compound  case  functional  remark  result
aqueous cleavage of the Sn-O bond of Sn(OH)3-OIn(OH)2(H2O) (a cluster model of an oxide of In, Ga, Zn or Sn, such as IGZO or ITO) by HF with H3O⁺  3 additional H2O treated explicitly, pre-associated etchant at 1 mol dm⁻³, initial addition of the new group to the metal as an alternative to the lowest route found  r2SCAN-D4/SMD//B3LYP-D4  this method missed its lab check; the metal has fewer neighbors than in many solids, so may react far more easily than its film; the metal may hold too few waters; ωB97M-V's barriers on metals are below measured ones; forms with a further bridge, which can be much lower, were left out  maximum Gibbs energy rise from the reactants or any minimum to a later transition state at 25 °C 60.6 kJ mol⁻¹
aqueous oxidation of the Si-Si bond of SiH2-Si on an edge of a ten-atom cage cut from silicon and capped with H, as on a (100) face (a cluster model of silicon) by peracetic acid  extra explicit H2O: 3, etchant: 1 mol/L, mechanism: one-step oxidation  ωB97M-V/C-PCM//B3LYP-D4  this method missed its lab check  maximum Gibbs energy rise from the reactants or any minimum to a later transition state at 25 °C 138.9 kJ mol⁻¹; log₁₀(k_TST/s⁻¹) per bond (25 °C, [etchant] = 1 M) -11.5
aqueous GeF3-OSiH3 + HF reaction (Ge–O cleavage, SiGe oxide cluster model)  explicit solvation by 3 further H2O, 1 mol dm⁻³ etchant, associative mechanism as an alternative to the lowest route found  ωB97M-V/C-PCM//B3LYP-D4  this method missed its lab check; rough, as a constrained structure stands in for a saddle  maximum Gibbs energy rise from the reactants or any minimum to a later transition state at 25 °C 47.2 kJ mol⁻¹
the aqueous oxidation of the Si-H bond of SiHF2-H by peracetic acid  3 further explicit waters, etchant at 1 mol/L, multistep oxidation  LC-ωPBE-D3(BJ)/SMD//B3LYP-D4  this method missed its lab check  maximum Gibbs energy rise from the reactants or any minimum to a later transition state at 25 °C 95.7 kJ mol⁻¹; log₁₀(k_TST/s⁻¹) per bond (25 °C, [etchant] = 1 M) -4.0
Zn-O bond-breaking step in the etching of In, Ga, Zn or Sn oxide (e.g. IGZO or ITO, modeled by the Zn(OH)(H2O)2-OGa(OH)2(H2O) cluster) by aqueous HF2⁻  1 M etchant, 3 more waters treated explicitly, bond from the metal to the incoming group forms first  LC-ωPBE-D3(BJ)/SMD//B3LYP-D4  this method missed its lab check; the metal has fewer neighbors than in many solids, so may react far more easily than its film; the metal may hold too few waters; ωB97M-V's barriers on metals are below measured ones; forms with a further bridge, which can be much lower, were left out  maximum Gibbs energy rise from the reactants or any minimum to a later transition state at 25 °C 18.4 kJ mol⁻¹; log₁₀(k_TST/s⁻¹) per bond (25 °C, [etchant] = 1 M) 9.6
splitting of SiF3-H at the Si-H bond by F⁻ under aqueous conditions  explicit solvation by 3 further H2O, 1 mol dm⁻³ etchant, associative mechanism as an alternative to the lowest route found  ωB97M-V/C-PCM//B3LYP-D4  this method missed its lab check; rough, as a constrained structure stands in for a saddle  maximum Gibbs energy rise from the reactants or any minimum to a later transition state at 25 °C 86.4 kJ mol⁻¹
the aqueous cleavage of the Si-O bond of SiF3-OSiH3 (a cluster model of SiO2) by HF with HCl  3 further explicit waters, etchant at 1 mol/L, its parts already together, associative path  ωB97M-V/SMD//B3LYP-D4  this method missed its lab check  maximum Gibbs energy rise from the reactants or any minimum to a later transition state at 25 °C 39.9 kJ mol⁻¹; base-10 logarithm of the per-bond Eyring rate in s⁻¹ at 25 °C and a pre-associated etchant concentration of 1 mol L⁻¹ 5.8
the aqueous cleavage of the Si-O bond of SiF3-OSi(OSiH3)3 (a cluster model of SiO2) by water  3 further explicit waters, in pure water, associative path  r2SCAN-D4/SMD//B3LYP-D4  this method missed its lab check  maximum Gibbs energy rise from the reactants or any minimum to a later transition state at 25 °C 36.5 kJ mol⁻¹; log10 k (Eyring, per bond, k in s⁻¹, 25 °C, pure water) 6.4
the aqueous cleavage of the Si-H bond of Si(SiH3)(NH2)(OH)-H (a cluster model of silicon with nitrogen) by water  3 further explicit waters, in pure water, associative path  ωB97M-V/C-PCM//B3LYP-D4  this method missed its lab check; probably overstates the barrier, as another protonated group would leave first  maximum Gibbs energy rise from the reactants or any minimum to a later transition state at 25 °C 90.1 kJ mol⁻¹; log10 k (Eyring, per bond, k in s⁻¹, 25 °C, pure water) -3.0
the aqueous cleavage of the Ga-O bond of Ga(OH)2(H2O)-OGa(OH)2(H2O) (a cluster model of Ga2O3) by oxalic acid  3 further explicit waters, etchant at 1 mol/L, an alternative to the lowest path found, a path on which the metal first binds the new group  ωB97M-V/SMD//B3LYP-D4  this method missed its lab check; rough, as a constrained structure stands in for a saddle; the metal has fewer neighbors than in many solids, so may react far more easily than its film; the metal may hold too few waters; ωB97M-V's barriers on metals are below measured ones; forms with a further bridge, which can be much lower, were left out  maximum Gibbs energy rise from the reactants or any minimum to a later transition state at 25 °C 63.2 kJ mol⁻¹
aqueous reaction in which the HO2⁻ anion oxidizes the germanium–silicon bond of the SiGe model cluster Ge(SiH3)(OH)2-SiH3  1 further explicit water, etchant at 1 mol/L, an alternative to the lowest path found, multistep oxidation  LC-ωPBE-D3(BJ)/SMD//B3LYP-D4  this method missed its lab check; rough, as a constrained structure stands in for a saddle; with so few waters the separated reactants lie too high, so the etchant seems too reactive; ωB97M-V's barriers for Ge and SiGe are far above those from measured etch rates  maximum Gibbs energy rise from the reactants or any minimum to a later transition state at 25 °C 49.9 kJ mol⁻¹
hydrolytic cleavage of the Si-C bond in aqueous SiF3-CH3 (a cluster representing a low-k OSG dielectric)  no further explicit waters, etchant at 1 mol/L, direct path with no adduct  LC-ωPBE-D3(BJ)/SMD//B3LYP-D4  this method missed its lab check  maximum Gibbs energy rise from the reactants or any minimum to a later transition state at 25 °C 192.5 kJ mol⁻¹; log10 k (Eyring, per bond, k in s⁻¹, 25 °C, pure water) -20.9
aqueous Si–N hydrolysis (cluster: Si(NH2)3-NHCH3, model for: SiCN, reagent: H2O, assisting species: H3PO4)  3 additional explicit water molecules, 1 M etchant, associative mechanism, second alternative to the lowest pathway found  r2SCAN-D4/SMD//B3LYP-D4  this method missed its lab check; ωB97M-V's Si-N barriers are far below those from measured etch rates  maximum Gibbs energy rise from the reactants or any minimum to a later transition state at 25 °C 48.7 kJ mol⁻¹
Si-N cleavage reaction in silicon nitride wet etching by aqueous HF2⁻ (model cluster Si(NHSiH3)F2-NHSiH3)  explicit solvation by 3 further H2O, 1 mol dm⁻³ etchant, associative mechanism as an alternative to the lowest route found  PBE0-D3(BJ)/SMD//B3LYP-D4  this method missed its lab check; ωB97M-V's Si-N barriers are far below those from measured etch rates  maximum Gibbs energy rise from the reactants or any minimum to a later transition state at 25 °C 34.5 kJ mol⁻¹
breaking of the Si-O bond in a cluster model of SiO2, Si(OSiH3)F2-OSiH3, on reaction with H3PO4 in the aqueous phase  3 added explicit waters, c(etchant) = 1 mol/L, along the associative path  PBE0-D3(BJ)/SMD//B3LYP-D4  this method missed its lab check  maximum Gibbs energy rise from the reactants or any minimum to a later transition state at 25 °C 60.1 kJ mol⁻¹; log₁₀(k_TST/s⁻¹) per bond (25 °C, [etchant] = 1 M) 2.3
F⁻-induced Si–Si bond breaking in water at a SiF2-Si edge position of the H-passivated Si10 cage mimicking Si(100)  3 added explicit waters, c(etchant) = 1 mol/L, along the associative path  PBE0-D3(BJ)/SMD//B3LYP-D4  this method missed its lab check  maximum Gibbs energy rise from the reactants or any minimum to a later transition state at 25 °C 51.7 kJ mol⁻¹; log₁₀(k_TST/s⁻¹) per bond (25 °C, [etchant] = 1 M) 3.7
the aqueous oxidation of the Ge-Ge bond of GeH2(GeH3)-GeH3 (a cluster model of germanium) by HO2⁻  3 further explicit waters, etchant at 1 mol/L, one-step oxidation  LC-ωPBE-D3(BJ)/SMD//B3LYP-D4  this method missed its lab check; ωB97M-V's barriers for Ge and SiGe are far above those from measured etch rates  maximum Gibbs energy rise from the reactants or any minimum to a later transition state at 25 °C 148.7 kJ mol⁻¹; log₁₀(k_TST/s⁻¹) per bond (25 °C, [etchant] = 1 M) -13.3
Si–F bond scission by OH⁻(aq) in the Si(SiH3)3–F cluster representing a halogen-etched Si surface  1 further explicit water, etchant at 1 mol/L, associative path  r2SCAN-D4/SMD//B3LYP-D4  this method missed its lab check; rough, as its top isn't a saddle; with so few waters the separated reactants lie too high, so the etchant seems too reactive  maximum Gibbs energy rise from the reactants or any minimum to a later transition state at 25 °C 28.0 kJ mol⁻¹; log₁₀(k_TST/s⁻¹) per bond (25 °C, [etchant] = 1 M) 7.9
hydrolytic Si–N scission mediated by aqueous H3PO4 in a Si(NHSiH3)F2-NHSiH3 cluster representing silicon nitride  3 added explicit waters, c(etchant) = 1 mol/L, along the associative path  LC-ωPBE-D3(BJ)/SMD//B3LYP-D4  this method missed its lab check; ωB97M-V's Si-N barriers are far below those from measured etch rates  maximum Gibbs energy rise from the reactants or any minimum to a later transition state at 25 °C 69.7 kJ mol⁻¹; log₁₀(k_TST/s⁻¹) per bond (25 °C, [etchant] = 1 M) 0.6
the aqueous cleavage of the Ga-O bond of Ga(OH)2(H2O)-OGa(OH)2(H2O) (a cluster model of Ga2O3) by H2PO4⁻  3 further explicit waters, etchant at 1 mol/L, a path on which the metal first binds the new group  ωB97M-V/SMD//B3LYP-D4  this method missed its lab check; the metal has fewer neighbors than in many solids, so may react far more easily than its film; the metal may hold too few waters; ωB97M-V's barriers on metals are below measured ones; forms with a further bridge, which can be much lower, were left out  maximum Gibbs energy rise from the reactants or any minimum to a later transition state at 25 °C 22.2 kJ mol⁻¹; log₁₀(k_TST/s⁻¹) per bond (25 °C, [etchant] = 1 M) 8.9
breaking of the Ge-O bond in a cluster model of GeO2, Ge(OH)3-OGe(OH)3, on reaction with H2SO4 in the aqueous phase  1 M pre-complexed etchant, +3 explicit H2O, associative route  r2SCAN-D4/SMD//B3LYP-D4  this method missed its lab check  maximum Gibbs energy rise from the reactants or any minimum to a later transition state at 25 °C 26.7 kJ mol⁻¹; base-10 logarithm of the per-bond Eyring rate in s⁻¹ at 25 °C and a pre-associated etchant concentration of 1 mol L⁻¹ 8.1
Si–H cleavage reaction of SiH2F-H with OH⁻ in water  3 added explicit waters, c(etchant) = 1 mol/L, along the associative path  PBE0-D3(BJ)/SMD//B3LYP-D4  this method missed its lab check  maximum Gibbs energy rise from the reactants or any minimum to a later transition state at 25 °C 48.5 kJ mol⁻¹; log₁₀(k_TST/s⁻¹) per bond (25 °C, [etchant] = 1 M) 4.3
the aqueous cleavage of the Si-Si bond of SiF-Si across the dimer of a nine-atom cage cut from Si(100) and capped with H (a cluster model of silicon) by water  3 further explicit waters, in pure water, direct path with no adduct  r2SCAN-D4/SMD//B3LYP-D4  this method missed its lab check; a lower path may exist  maximum Gibbs energy rise from the reactants or any minimum to a later transition state at 25 °C 80.5 kJ mol⁻¹; log10 k (Eyring, per bond, k in s⁻¹, 25 °C, pure water) -1.3
H3O⁺-assisted cleavage of the Zr–O bond by HF in water for the Zr(OH)2F-OZr(OH)3 cluster model of ZrO2  pathway with the new ligand coordinating to the metal first, 3 additional explicit waters, preformed etchant complex at 1 mol/L  PBE0-D3(BJ)/SMD//B3LYP-D4  this method missed its lab check; the metal has fewer neighbors than in many solids, so may react far more easily than its film; the metal may hold too few waters; ωB97M-V's barriers on metals are below measured ones; forms with a further bridge, which can be much lower, were left out  maximum Gibbs energy rise from the reactants or any minimum to a later transition state at 25 °C 51.6 kJ mol⁻¹; base-10 logarithm of the per-bond Eyring rate in s⁻¹ at 25 °C and a pre-associated etchant concentration of 1 mol L⁻¹ 3.7
the aqueous cleavage of the Si-N bond of SiH(NH2)2-NHSiH3 (a cluster model of hydrogen-rich nitride or polysilazane) by H3PO4  3 further explicit waters, etchant at 1 mol/L, an alternative to the lowest path found, associative path  ωB97M-V/SMD//B3LYP-D4  this method missed its lab check; ωB97M-V's Si-N barriers are far below those from measured etch rates  maximum Gibbs energy rise from the reactants or any minimum to a later transition state at 25 °C 28.6 kJ mol⁻¹
the aqueous cleavage of the Si-N bond of Si(NH2)2(OH)-NH2 (a cluster model of silicon nitride) by HF  3 further explicit waters, etchant at 1 mol/L, associative path  ωB97M-V/SMD//B3LYP-D4  this method missed its lab check; ωB97M-V's Si-N barriers are far below those from measured etch rates  maximum Gibbs energy rise from the reactants or any minimum to a later transition state at 25 °C 19.8 kJ mol⁻¹; log₁₀(k_TST/s⁻¹) per bond (25 °C, [etchant] = 1 M) 9.3
aqueous Si–O hydrolysis (cluster: SiF3-OSiH3, model for: SiO2, reagent: H2O, assisting species: NH3)  explicit solvation by 3 further H2O, 1 mol dm⁻³ etchant, associative mechanism as an alternative to the lowest route found  DLPNO-CCSD(T)/CBS//B3LYP-D4 plus ωB97M-V/SMD solvation  this method missed its lab check  maximum Gibbs energy rise from the reactants or any minimum to a later transition state at 25 °C 74.1 kJ mol⁻¹
the aqueous cleavage of the Si-O bond of Si(C(CH3)3)(OH)2-OSiH3 (a cluster model of a low-k film or a silane's monolayer) by F⁻  3 further explicit waters, etchant at 1 mol/L, associative path  r2SCAN-D4/SMD//B3LYP-D4  this method missed its lab check  maximum Gibbs energy rise from the reactants or any minimum to a later transition state at 25 °C 77.3 kJ mol⁻¹; log₁₀(k_TST/s⁻¹) per bond (25 °C, [etchant] = 1 M) -0.8
aqueous cleavage of the Si-N bond of Si(OSi(OH)3)(OH)2-NHSiH3 (a cluster model of nitride with silica on it) by H3PO4  3 added explicit waters, c(etchant) = 1 mol/L, along the associative path  ωB97M-V/SMD//B3LYP-D4  this method missed its lab check; ωB97M-V's Si-N barriers are far below those from measured etch rates  maximum Gibbs energy rise from the reactants or any minimum to a later transition state at 25 °C 30.5 kJ mol⁻¹; log₁₀(k_TST/s⁻¹) per bond (25 °C, [etchant] = 1 M) 7.5; log_10 of the per-bond second-order Eyring rate constant (M⁻¹ s⁻¹) at 25 °C in the dilute limit 7.5
NH4⁺-assisted cleavage by F⁻ of the Si–O bond in a Si(OH)3-OSi(OH)3 cluster representing SiO2 in water  1 M pre-complexed etchant, +3 explicit H2O, associative route  LC-ωPBE-D3(BJ)/SMD//B3LYP-D4  this method missed its lab check  maximum Gibbs energy rise from the reactants or any minimum to a later transition state at 25 °C 55.4 kJ mol⁻¹; base-10 logarithm of the per-bond Eyring rate in s⁻¹ at 25 °C and a pre-associated etchant concentration of 1 mol L⁻¹ 3.1
hydrolytic cleavage of the silicon–oxygen bond of the SiO2 model compound Si(OSiH3)2(OCH3)-OSiH3 by H3O⁺ in aqueous acid  3 added explicit waters, c(etchant) = 1 mol/L, along the associative path  PBE0-D3(BJ)/SMD//B3LYP-D4  this method missed its lab check; probably too high, as the hydronium must stay beside the bond  maximum Gibbs energy rise from the reactants or any minimum to a later transition state at 25 °C 89.2 kJ mol⁻¹; log₁₀(k_TST/s⁻¹) per bond (25 °C, [etchant] = 1 M) -2.8
the aqueous cleavage of the Ge-H bond of GeH3-H by water  3 further explicit waters, in pure water, direct path with no adduct  PBE0-D3(BJ)/SMD//B3LYP-D4  this method missed its lab check; ωB97M-V's barriers for Ge and SiGe are far above those from measured etch rates  maximum Gibbs energy rise from the reactants or any minimum to a later transition state at 25 °C 175.0 kJ mol⁻¹; log10 k (Eyring, per bond, k in s⁻¹, 25 °C, pure water) -17.9